Relaxed structures from a DFT study of these cases:
- Al on Si's site with added H near the interface of nitrided SiO2 on the polar faces of 4H-SiC
- Al on Si's site near the interface of nitrided SiO2 on the polar faces of 4H-SiC

They can include metastable forms and reference structures, such as a clean host or a free molecule. Learned potentials proposed many of the starting structures, and made any amorphous part.

A periodic cell (AlC83H4N13O62Si121), relaxed in HSE06:
284
Lattice="11.0972 0 0 -0.4268 11.089 0 -0.4669 -0.38 26.8402" pbc="T T T"
C 7.994 0.696 0.555
C 2.036 2.056 0.725
C 3.293 7.287 0.699
C 0.21 7.941 0.687
C 10.135 2.935 0.814
C 6.341 6.514 0.76
N 5.013 1.371 0.942
C 1.22 5.054 0.879
N 8.377 8.782 0.905
N 5.411 9.561 0.888
N 10.55 10.965 0.913
N 7.099 3.603 0.987
N 4.199 4.28 0.99
N 9.252 5.819 1.025
N 2.457 10.244 0.957
Si 9.735 1.128 1.32
Si 5.031 7.85 1.301
Si 1.998 8.545 1.342
Si 10.05 9.282 1.308
Si 7.108 10.002 1.272
Si 1.584 0.318 1.371
Si 6.688 1.896 1.363
Si 3.767 2.583 1.377
Si 0.771 3.327 1.437
Si 8.778 4.131 1.444
Si 5.847 4.774 1.448
Si 2.952 5.513 1.436
Si 8.05 7.072 1.417
Si 4.145 10.753 1.381
Si -0.156 6.246 1.476
C 9.687 1.127 3.221
C 6.718 1.85 3.25
C 4.997 7.77 3.212
C 1.998 8.49 3.235
C 10.129 9.233 3.216
C 7.133 10.025 3.197
C 1.585 0.371 3.256
C 3.722 2.585 3.267
C 0.752 3.328 3.304
C 8.833 4.082 3.308
C 5.861 4.827 3.31
C 2.889 5.562 3.302
C -0.115 6.286 3.325
C 7.982 7.053 3.289
C 4.146 10.729 3.263
Si 6.28 0.136 3.889
Si 3.292 0.865 3.903
Si 0.304 1.591 3.882
Si 8.412 2.346 3.895
Si 5.438 3.086 3.902
Si 2.467 3.826 3.91
Si 10.547 4.561 3.917
Si 7.561 5.325 3.929
Si 4.589 6.06 3.914
Si 1.597 6.783 3.913
Si 9.693 7.534 3.911
Si 6.702 8.294 3.871
Si 3.713 9.002 3.874
Si 0.726 9.728 3.876
Si 8.842 10.48 3.853
C 6.279 0.134 5.788
C 3.293 0.871 5.793
C 0.304 1.586 5.771
C 8.417 2.343 5.787
C 5.449 3.093 5.78
C 2.467 3.83 5.792
C 10.554 4.563 5.792
C 7.563 5.322 5.808
C 4.585 6.06 5.799
C 1.595 6.786 5.801
C 9.69 7.531 5.797
C 6.699 8.278 5.777
C 3.714 9.001 5.779
C 0.728 9.719 5.763
C 8.839 10.473 5.758
Si 0.761 3.309 6.324
Si 1.585 0.346 6.404
Si 9.691 1.102 6.394
Si 6.71 1.856 6.42
Si 3.752 2.597 6.418
Si 8.829 4.074 6.402
Si 5.857 4.82 6.425
Si 2.883 5.561 6.417
Si -0.119 6.309 6.406
Si 7.982 7.046 6.423
Si 4.997 7.783 6.422
Si 2.011 8.51 6.426
Si 10.121 9.252 6.414
Si 7.13 9.995 6.41
Si 4.141 10.728 6.419
H -0.131 4.188 7.898
C 1.549 0.299 8.249
C 0.616 3.452 8.231
C 9.683 1.084 8.274
C 6.714 1.86 8.309
C 3.798 2.643 8.262
C 8.817 4.082 8.286
C 5.857 4.838 8.312
C 2.898 5.57 8.297
C -0.126 6.32 8.295
C 7.983 7.044 8.315
C 4.997 7.783 8.312
C 2.009 8.504 8.324
C 10.104 9.251 8.306
C 7.122 9.99 8.303
C 4.133 10.734 8.313
Si -0.113 -0.123 8.932
Si 7.977 0.62 8.938
Si 4.992 1.383 8.934
Al 2.047 2.067 8.886
Si 10.02 2.787 8.909
Si 7.118 3.596 8.938
Si 4.163 4.325 8.947
Si 1.213 5.173 8.938
Si 9.263 5.811 8.947
Si 6.276 6.552 8.948
Si 8.407 8.77 8.943
Si 5.413 9.503 8.948
Si 2.414 10.241 8.948
Si 3.298 7.29 8.961
Si 0.288 8.036 8.954
C 10.08 2.833 10.733
C -0.113 -0.096 10.84
C 7.984 0.636 10.833
C 4.987 1.374 10.833
C 2.036 2.075 10.816
C 7.135 3.602 10.832
C 1.169 5.115 10.771
C 9.271 5.803 10.842
C 6.274 6.55 10.842
C 8.41 8.782 10.835
C 5.409 9.489 10.847
C 4.147 4.333 10.859
C 3.278 7.276 10.866
C 0.275 8.021 10.862
C 2.416 10.235 10.864
Si 0.738 3.33 11.164
Si 9.705 1.135 11.447
Si 6.691 1.876 11.441
Si 7.986 7.054 11.441
Si 1.586 0.41 11.509
Si 3.69 2.604 11.47
Si 8.858 4.068 11.45
Si 5.861 4.826 11.483
Si 2.854 5.546 11.503
Si -0.125 6.285 11.503
Si 4.984 7.758 11.496
Si 1.982 8.505 11.487
Si 10.114 9.286 11.479
Si 7.113 10.003 11.455
Si 4.131 10.735 11.458
C 0.712 3.352 12.885
C 9.721 1.176 13.34
C 6.677 1.892 13.309
C 7.994 7.066 13.303
C 7.103 10.016 13.34
C 4.129 10.72 13.35
C 3.685 2.624 13.383
C 8.895 4.057 13.364
C 5.901 4.839 13.397
C 2.821 5.509 13.435
C 4.963 7.728 13.416
C 1.961 8.491 13.372
C 10.106 9.32 13.387
C 1.583 0.423 13.504
C -0.136 6.261 13.451
Si 6.247 0.169 13.943
Si 0.353 1.85 13.899
Si 8.399 2.362 13.926
Si 2.202 3.743 13.891
Si -0.385 4.394 13.917
Si 7.658 5.34 13.927
Si 3.677 8.991 13.927
Si 8.796 10.56 13.946
Si 3.327 0.898 14.008
Si 5.415 3.135 13.995
Si 9.672 7.593 13.96
Si 6.693 8.271 13.969
Si 4.548 5.968 14.06
Si 1.562 6.741 14.085
Si 0.713 9.753 14.071
C 0.727 3.307 15.195
H 6.707 8.267 15.449
O 7.955 5.466 15.538
O 3.48 8.945 15.549
O 3.638 0.976 15.631
O 8.383 2.195 15.564
O 8.542 10.743 15.579
N 6.295 0.419 15.685
O 4.55 5.679 15.699
N 9.501 7.788 15.672
N 5.377 3.111 15.756
N 0.732 9.431 15.815
N 1.628 6.803 15.863
Si 7.914 0.76 16.187
Si 5.054 1.474 16.29
H 0.717 3.273 16.283
Si 2.126 8.445 16.286
Si 8.987 6.332 16.432
Si 5.015 4.5 16.737
O 10.357 5.456 16.697
Si -0.619 8.783 16.697
Si 0.607 6.266 17.177
O 6.126 5.18 17.713
O 0.026 7.691 17.723
O 7.908 0.871 17.766
O 3.928 3.936 17.843
O 8.223 6.778 17.753
O 2.58 8.44 17.814
O 9.783 9.706 17.828
O 4.902 1.521 17.906
Si 6.879 6.351 18.526
O 1.154 5.664 18.603
O 5.961 7.674 18.701
O 0.276 0.67 18.835
Si 3.998 2.588 18.753
O 2.514 1.992 18.959
Si 10.014 10.484 19.218
Si 7.619 0.38 19.265
O 6.026 10.338 19.312
Si 2.461 8.862 19.351
O 2.064 10.427 19.378
Si 1.72 0.75 19.569
Si 5.53 8.841 19.738
O 8.997 -0.252 19.774
O 7.445 5.809 19.932
Si 0.682 6.381 20.021
O 3.941 8.781 19.979
O 7.41 1.721 20.134
O 10.144 6.207 20.122
O 1.426 7.842 20.082
O 4.617 2.785 20.224
O -0.378 9.834 20.565
Si 8.808 5.507 20.747
O 8.925 3.879 20.848
O 6.208 8.465 21.147
O 1.421 0.882 21.169
Si 7.916 2.7 21.33
O 1.193 5.67 21.39
Si 5.13 2.608 21.741
Si 0.212 10.697 21.829
O 6.547 3.38 21.886
O 5.446 1.073 22.172
O 8.574 6.104 22.221
O 7.623 10.41 22.16
O 8.639 1.832 22.494
Si 6.619 9.204 22.503
O 10.532 0.07 22.776
O 3.996 3.116 22.756
O 1.263 9.932 22.797
Si 8.973 0.331 23.001
Si 1.296 5.778 22.994
O 5.343 9.818 23.272
O 7.35 8.145 23.43
Si 5.295 0.239 23.549
O 1.845 4.367 23.523
Si 7.738 6.594 23.489
O 2.34 6.917 23.455
O 6.405 5.698 23.683
O -0.089 6.107 23.747
O 3.736 0.214 23.882
Si 3.192 3.663 24.032
Si 2.04 10.363 24.158
O 8.621 0.015 24.566
O 4.586 7.317 24.676
O 6.147 0.871 24.793
O 4.199 4.684 24.776
Si 5.295 5.865 24.831
O 8.647 6.531 24.804
Si 2.992 7.524 24.791
O 2.559 9.054 24.923
O 1.52 0.141 25.13
O 2.65 2.545 25.069
Si 10.131 6.045 25.104
O -0.043 2.167 25.227
O 8.284 2.36 25.364
Si 7.61 0.863 25.52
O 9.982 4.468 25.485
Si 1.435 1.658 25.688
Si 9.743 2.909 25.838
O 2.551 6.716 26.135
O -0.291 7.135 26.135
O 6.107 5.878 26.22
H 0.792 4.68 26.63

A periodic cell (AlC83H4N13O62Si121, charge -1, net moment 1 μB), relaxed in HSE06:
284
Lattice="11.0972 0 0 -0.4268 11.089 0 -0.4669 -0.38 26.8402" pbc="T T T"
C 7.991 0.7 0.557
C 2.032 2.061 0.727
C 3.29 7.291 0.703
C 0.206 7.945 0.689
C 10.131 2.939 0.816
C 6.336 6.519 0.761
N 5.008 1.376 0.942
C 1.215 5.059 0.878
N 8.373 8.786 0.903
N 5.407 9.565 0.887
N 10.546 10.97 0.912
N 7.095 3.608 0.983
N 4.194 4.284 0.988
N 9.248 5.824 1.02
N 2.452 10.249 0.956
Si 9.733 1.132 1.33
Si 5.027 7.855 1.309
Si 1.994 8.549 1.347
Si 10.046 9.287 1.314
Si 7.104 10.005 1.278
Si 1.579 0.323 1.38
Si 6.683 1.902 1.369
Si 3.763 2.589 1.387
Si 0.767 3.332 1.445
Si 2.946 5.516 1.444
Si 8.046 7.077 1.421
Si 4.14 10.758 1.387
Si 8.774 4.136 1.45
Si 5.843 4.778 1.451
Si -0.161 6.25 1.482
C 9.685 1.133 3.224
C 4.993 7.774 3.213
C 1.994 8.495 3.235
C 10.125 9.238 3.216
C 7.13 10.03 3.198
C 1.579 0.377 3.26
C 6.715 1.855 3.25
C 3.715 2.591 3.271
C 0.747 3.334 3.303
C 8.829 4.088 3.307
C 5.857 4.831 3.307
C 2.883 5.564 3.304
C -0.121 6.29 3.324
C 7.977 7.058 3.288
C 4.143 10.733 3.264
Si 6.277 0.141 3.894
Si 3.287 0.869 3.91
Si 0.303 1.604 3.902
Si 8.41 2.353 3.903
Si 5.433 3.091 3.906
Si 2.455 3.828 3.93
Si 10.545 4.564 3.93
Si 7.556 5.329 3.934
Si 4.584 6.063 3.918
Si 1.59 6.786 3.919
Si 9.688 7.539 3.917
Si 6.699 8.299 3.876
Si 3.708 9.006 3.88
Si 0.722 9.734 3.882
Si 8.839 10.487 3.86
C 6.276 0.139 5.789
C 3.29 0.87 5.792
C 0.303 1.605 5.783
C 8.416 2.351 5.789
C 5.445 3.096 5.777
C 2.449 3.832 5.803
C 10.541 4.576 5.792
C 7.556 5.327 5.806
C 4.582 6.064 5.796
C 1.585 6.789 5.799
C 9.684 7.538 5.795
C 6.694 8.284 5.777
C 3.709 9.003 5.78
C 0.724 9.725 5.763
C 8.837 10.48 5.759
Si 1.58 0.356 6.413
Si 9.696 1.111 6.403
Si 6.711 1.862 6.424
Si 3.742 2.599 6.418
Si 0.727 3.342 6.419
Si 8.833 4.088 6.412
Si 5.852 4.823 6.43
Si 2.875 5.562 6.416
Si -0.131 6.304 6.416
Si 7.977 7.051 6.424
Si 4.993 7.783 6.425
Si 2.004 8.51 6.429
Si 10.118 9.257 6.417
Si 7.129 10.001 6.413
Si 4.138 10.731 6.423
C 3.836 2.612 8.249
C 1.565 0.277 8.254
C 9.697 1.104 8.276
C 6.726 1.857 8.31
C 0.657 3.396 8.257
C 8.808 4.096 8.281
C 5.85 4.835 8.314
C 2.881 5.578 8.28
C -0.14 6.325 8.288
C 7.977 7.048 8.313
C 4.994 7.779 8.313
C 2.009 8.498 8.324
C 10.105 9.255 8.307
C 7.127 9.995 8.304
C 4.14 10.724 8.315
Si -0.105 -0.113 8.926
Si 7.999 0.631 8.931
Si 5.008 1.371 8.932
Al 2.037 2.074 8.875
Si 10.088 2.852 8.856
Si 7.123 3.598 8.932
Si 4.136 4.312 8.94
Si 1.156 5.09 8.88
Si 9.267 5.808 8.928
Si 6.273 6.547 8.942
Si 0.288 8.025 8.947
Si 8.41 8.77 8.937
Si 5.418 9.498 8.945
Si 2.418 10.23 8.947
Si 3.287 7.275 8.952
H 2.475 3.774 9.595
C 10.085 2.836 10.711
C -0.106 -0.099 10.839
C 7.992 0.633 10.83
C 4.999 1.363 10.835
C 2.052 2.049 10.839
C 7.14 3.598 10.83
C 1.159 5.111 10.755
C 9.27 5.802 10.832
C 6.276 6.546 10.84
C 8.414 8.779 10.832
C 5.415 9.483 10.846
C 4.157 4.326 10.87
C 3.28 7.268 10.862
C 0.278 8.018 10.86
C 2.424 10.221 10.867
Si 0.743 3.319 11.148
Si 9.715 1.144 11.426
Si 6.701 1.872 11.434
Si 8.87 4.062 11.431
Si 7.991 7.049 11.431
Si 7.12 10.001 11.447
Si 1.595 0.394 11.51
Si 3.7 2.589 11.476
Si 5.869 4.821 11.478
Si 2.845 5.538 11.487
Si -0.124 6.277 11.486
Si 4.985 7.751 11.487
Si 1.985 8.494 11.481
Si 10.12 9.284 11.47
Si 4.137 10.727 11.454
C 0.718 3.344 12.876
C 9.727 1.173 13.33
C 6.685 1.886 13.308
C 7.998 7.062 13.299
C 7.109 10.012 13.336
C 3.695 2.617 13.393
C 8.9 4.054 13.355
C 5.908 4.834 13.398
C 2.822 5.503 13.43
C -0.134 6.256 13.446
C 4.967 7.722 13.413
C 1.964 8.484 13.374
C 10.111 9.315 13.385
C 4.134 10.713 13.352
C 1.587 0.412 13.514
Si 6.253 0.163 13.936
Si 0.358 1.845 13.892
Si 8.408 2.36 13.915
Si 2.206 3.736 13.883
Si -0.38 4.387 13.903
Si 7.664 5.334 13.918
Si 3.681 8.983 13.923
Si 8.803 10.558 13.935
Si 3.332 0.891 14.01
Si 5.423 3.129 13.991
Si 9.676 7.587 13.951
Si 6.698 8.267 13.96
Si 4.55 5.961 14.05
Si 1.563 6.732 14.076
Si 0.716 9.746 14.068
C 0.729 3.304 15.189
H 6.714 8.265 15.442
O 7.958 5.459 15.535
O 3.485 8.935 15.549
O 3.646 0.967 15.638
O 8.391 2.193 15.558
O 8.552 10.741 15.574
N 6.303 0.413 15.684
O 4.551 5.673 15.696
N 9.508 7.779 15.669
N 5.387 3.105 15.759
N 0.736 9.424 15.818
N 1.627 6.794 15.863
Si 7.924 0.758 16.175
Si 5.063 1.468 16.286
H 0.718 3.272 16.277
Si 2.128 8.435 16.278
Si 8.989 6.326 16.425
Si 5.017 4.494 16.728
O 10.354 5.449 16.71
Si -0.615 8.774 16.693
Si 0.607 6.262 17.174
O 6.122 5.177 17.715
O 8.222 6.775 17.747
O 0.026 7.684 17.727
O 7.919 0.87 17.758
O 3.93 3.932 17.84
O 2.582 8.432 17.811
O 9.784 9.697 17.828
O 4.91 1.516 17.906
Si 6.879 6.35 18.517
O 1.154 5.66 18.606
Si 4 2.583 18.745
O 5.961 7.673 18.698
O 0.275 0.667 18.831
O 2.516 1.986 18.951
Si 10.013 10.479 19.213
Si 7.622 0.38 19.253
Si 2.461 8.858 19.343
O 6.028 10.338 19.305
O 2.061 10.423 19.373
Si 1.719 0.746 19.561
Si 5.531 8.842 19.731
O 8.997 -0.253 19.771
O 7.442 5.813 19.928
Si 0.679 6.382 20.018
O 3.941 8.784 19.974
O 7.41 1.72 20.127
O 10.141 6.21 20.122
O 1.428 7.841 20.083
O 4.611 2.78 20.221
O -0.38 9.834 20.564
Si 8.804 5.508 20.743
O 8.921 3.879 20.841
O 6.207 8.47 21.142
O 1.42 0.882 21.161
Si 7.912 2.7 21.323
O 1.186 5.672 21.391
Si 5.125 2.607 21.738
Si 0.21 10.7 21.826
O 6.542 3.38 21.877
O 5.446 1.074 22.171
O 8.569 6.1 22.219
O 7.624 10.41 22.158
O 8.634 1.833 22.488
Si 6.618 9.206 22.5
O 10.529 0.078 22.77
O 3.993 3.116 22.754
O 1.261 9.938 22.796
Si 8.97 0.334 23.001
Si 1.288 5.78 22.995
O 5.343 9.82 23.268
O 7.348 8.143 23.423
Si 5.296 0.241 23.55
O 1.843 4.37 23.517
Si 7.735 6.592 23.489
O 2.328 6.922 23.455
O 6.402 5.697 23.681
O -0.097 6.105 23.748
O 3.736 0.216 23.877
Si 3.187 3.663 24.031
Si 2.038 10.369 24.158
O 8.617 0.015 24.564
O 4.58 7.318 24.654
O 6.149 0.873 24.791
O 4.197 4.686 24.769
Si 5.29 5.87 24.83
O 8.644 6.534 24.801
Si 2.988 7.527 24.791
O 2.558 9.059 24.918
O 1.517 0.147 25.125
O 2.644 2.545 25.064
Si 10.127 6.045 25.11
O -0.045 2.17 25.227
O 8.284 2.359 25.359
Si 7.609 0.863 25.529
O 9.976 4.468 25.48
Si 1.43 1.662 25.696
Si 9.74 2.91 25.845
O 2.556 6.721 26.134
O -0.295 7.14 26.133
O 6.097 5.893 26.217
H 0.789 4.683 26.63

A periodic cell (AlC83H4N13O62Si121, charge -2), relaxed in HSE06:
284
Lattice="11.0972 0 0 -0.4268 11.089 0 -0.4669 -0.38 26.8402" pbc="T T T"
C 7.992 0.698 0.557
C 2.033 2.061 0.727
C 3.291 7.292 0.706
C 0.207 7.945 0.692
C 10.131 2.938 0.817
C 6.336 6.521 0.763
N 5.009 1.376 0.939
C 1.214 5.059 0.876
N 8.374 8.785 0.905
N 5.408 9.564 0.884
N 10.546 10.968 0.911
N 7.096 3.607 0.977
N 4.194 4.284 0.983
N 9.247 5.824 1.016
N 2.453 10.249 0.952
Si 9.734 1.131 1.336
Si 5.028 7.856 1.318
Si 10.046 9.286 1.322
Si 7.105 10.003 1.286
Si 1.58 0.321 1.385
Si 6.683 1.902 1.373
Si 3.764 2.589 1.392
Si 2.946 5.516 1.448
Si 8.046 7.075 1.429
Si 1.995 8.55 1.353
Si 4.142 10.757 1.392
Si 0.767 3.333 1.45
Si 8.773 4.137 1.456
Si 5.843 4.777 1.452
Si -0.161 6.251 1.486
C 9.685 1.132 3.224
C 6.716 1.853 3.249
C 4.995 7.775 3.214
C 1.994 8.497 3.235
C 10.126 9.237 3.22
C 7.131 10.029 3.2
C 1.579 0.377 3.257
C 3.715 2.59 3.269
C 0.746 3.334 3.303
C 8.828 4.088 3.307
C 5.858 4.831 3.302
C 2.883 5.565 3.303
C -0.121 6.291 3.321
C 7.978 7.056 3.292
C 4.144 10.731 3.263
Si 6.277 0.141 3.9
Si 3.287 0.867 3.913
Si 0.304 1.603 3.907
Si 8.41 2.352 3.91
Si 5.435 3.093 3.909
Si 2.455 3.829 3.937
Si 10.544 4.566 3.935
Si 7.553 5.328 3.944
Si 4.586 6.061 3.922
Si 1.588 6.788 3.923
Si 9.69 7.537 3.928
Si 6.7 8.297 3.883
Si 3.709 9.005 3.887
Si 0.722 9.736 3.891
Si 8.841 10.486 3.867
C 6.277 0.137 5.79
C 3.29 0.865 5.785
C 0.303 1.603 5.779
C 8.418 2.35 5.79
C 5.449 3.096 5.77
C 2.45 3.834 5.803
C 10.538 4.579 5.789
C 7.549 5.325 5.812
C 4.586 6.064 5.789
C 1.581 6.794 5.792
C 9.686 7.534 5.803
C 6.696 8.283 5.779
C 3.71 9.001 5.782
C 0.725 9.73 5.768
C 8.838 10.479 5.762
Si 1.582 0.364 6.43
Si 9.699 1.111 6.409
Si 6.71 1.864 6.43
Si 3.749 2.593 6.42
Si 0.72 3.341 6.423
Si 8.831 4.088 6.421
Si 2.877 5.574 6.413
Si -0.125 6.298 6.437
Si 7.978 7.046 6.434
Si 4.994 7.78 6.431
Si 2.002 8.511 6.436
Si 10.12 9.255 6.426
Si 7.131 9.999 6.419
Si 4.137 10.73 6.428
Si 5.841 4.818 6.455
C 3.855 2.577 8.222
C 0.629 3.382 8.239
C 2.887 5.628 8.245
C 1.571 0.305 8.266
C 9.697 1.098 8.279
C 6.734 1.852 8.313
C 8.794 4.094 8.286
C 5.808 4.818 8.33
C -0.12 6.301 8.304
C 7.975 7.041 8.32
C 5.001 7.781 8.316
C 2.008 8.511 8.327
C 10.11 9.252 8.313
C 7.13 9.993 8.307
C 4.145 10.716 8.317
Si -0.093 -0.108 8.926
Si 8.004 0.629 8.932
Si 5.012 1.368 8.922
Al 2.059 2.148 8.896
Si 10.082 2.852 8.851
Si 7.1 3.604 8.932
Si 1.229 5.028 8.907
Si 9.279 5.802 8.928
Si 6.26 6.523 8.942
Si 3.288 7.285 8.942
Si 0.292 8.009 8.947
Si 8.412 8.764 8.938
Si 5.422 9.493 8.945
Si 2.413 10.244 8.947
Si 4 4.276 8.98
H 2.472 3.857 9.527
C 10.088 2.837 10.711
C -0.106 -0.1 10.843
C 7.994 0.632 10.832
C 5.001 1.361 10.833
C 7.14 3.597 10.835
C 1.152 5.122 10.779
C 9.268 5.803 10.837
C 6.276 6.544 10.845
C 8.415 8.778 10.836
C 5.417 9.482 10.849
C 2.053 2.037 10.854
C 4.167 4.329 10.899
C 3.28 7.269 10.861
C 0.277 8.021 10.864
C 2.425 10.219 10.872
Si 0.756 3.321 11.142
Si 9.718 1.147 11.422
Si 6.7 1.872 11.43
Si 8.87 4.061 11.425
Si 7.988 7.046 11.428
Si 7.121 10.001 11.444
Si 1.597 0.393 11.511
Si 3.697 2.592 11.471
Si 5.868 4.82 11.482
Si 2.845 5.532 11.488
Si -0.125 6.28 11.487
Si 4.983 7.748 11.482
Si 1.987 8.492 11.479
Si 10.12 9.285 11.467
Si 4.138 10.728 11.45
C 0.717 3.34 12.876
C 9.726 1.173 13.332
C 6.684 1.885 13.31
C 7.998 7.061 13.303
C 7.109 10.011 13.338
C 3.695 2.614 13.4
C 8.899 4.054 13.357
C 5.912 4.835 13.41
C 2.822 5.504 13.441
C 4.967 7.721 13.415
C 1.964 8.483 13.379
C 10.11 9.313 13.389
C 4.134 10.712 13.355
C 1.586 0.409 13.524
C -0.138 6.259 13.456
Si 6.253 0.163 13.932
Si 0.357 1.843 13.891
Si 8.408 2.361 13.912
Si 2.205 3.735 13.883
Si -0.381 4.386 13.898
Si 7.664 5.333 13.92
Si 3.682 8.982 13.922
Si 8.804 10.559 13.932
Si 3.33 0.89 14.012
Si 5.422 3.129 13.988
Si 9.676 7.586 13.951
Si 6.697 8.266 13.958
Si 4.551 5.96 14.051
Si 1.562 6.73 14.075
Si 0.716 9.747 14.068
C 0.725 3.304 15.19
H 6.713 8.265 15.441
O 7.959 5.458 15.542
O 3.646 0.962 15.645
O 8.391 2.195 15.559
O 3.488 8.933 15.553
O 8.553 10.74 15.576
N 6.304 0.411 15.686
O 4.555 5.678 15.705
N 9.51 7.779 15.675
N 5.388 3.103 15.764
N 0.737 9.424 15.825
N 1.625 6.794 15.87
Si 7.924 0.759 16.168
Si 5.063 1.465 16.283
H 0.709 3.276 16.278
Si 2.129 8.434 16.274
Si 8.99 6.326 16.425
Si 5.018 4.493 16.725
O 10.352 5.448 16.727
Si -0.613 8.771 16.694
Si 0.607 6.264 17.175
O 6.122 5.171 17.724
O 0.025 7.685 17.738
O 7.924 0.872 17.756
O 3.932 3.933 17.845
O 8.223 6.773 17.753
O 2.582 8.433 17.812
O 9.783 9.694 17.832
O 4.912 1.513 17.908
Si 6.879 6.347 18.515
O 1.156 5.663 18.611
Si 4.004 2.582 18.741
O 5.96 7.671 18.698
O 0.277 0.668 18.83
O 2.518 1.988 18.954
Si 7.624 0.383 19.246
Si 10.013 10.481 19.211
Si 2.462 8.859 19.34
O 6.034 10.338 19.304
O 2.062 10.425 19.378
Si 1.72 0.748 19.56
Si 5.532 8.843 19.727
O 9 -0.244 19.774
O 7.439 5.817 19.933
Si 0.679 6.387 20.017
O 3.943 8.789 19.974
O 7.408 1.722 20.124
O 10.139 6.215 20.125
O 1.431 7.845 20.089
O 4.611 2.778 20.222
O -0.381 9.837 20.564
Si 8.803 5.511 20.742
O 8.92 3.881 20.838
O 6.208 8.471 21.139
O 1.417 0.887 21.16
Si 7.911 2.7 21.319
O 1.181 5.677 21.392
Si 5.125 2.607 21.736
Si 0.209 10.704 21.825
O 6.543 3.382 21.876
O 5.451 1.075 22.17
O 8.57 6.097 22.221
O 7.626 10.41 22.156
O 8.633 1.833 22.483
Si 6.619 9.206 22.498
O 10.528 0.08 22.77
O 3.994 3.115 22.753
O 1.261 9.941 22.793
Si 8.969 0.335 23.003
Si 1.285 5.783 22.996
O 5.344 9.821 23.265
O 7.349 8.142 23.419
O 1.846 4.372 23.512
Si 7.736 6.591 23.491
O 2.321 6.928 23.455
Si 5.299 0.242 23.55
O 6.403 5.697 23.681
O -0.1 6.102 23.75
O 3.737 0.219 23.87
Si 3.187 3.664 24.031
Si 2.039 10.374 24.156
O 8.614 0.012 24.562
O 4.579 7.319 24.635
O 6.152 0.873 24.789
O 4.198 4.687 24.765
Si 5.289 5.873 24.83
O 8.645 6.536 24.802
Si 2.988 7.53 24.79
O 2.564 9.064 24.911
O 1.517 0.152 25.119
O 2.643 2.545 25.058
Si 10.126 6.044 25.117
O -0.045 2.172 25.225
O 8.288 2.355 25.355
Si 7.611 0.861 25.536
O 9.972 4.465 25.474
Si 1.43 1.664 25.701
Si 9.741 2.908 25.851
O 2.564 6.725 26.132
O -0.294 7.142 26.132
O 6.094 5.905 26.214
H 0.789 4.682 26.628
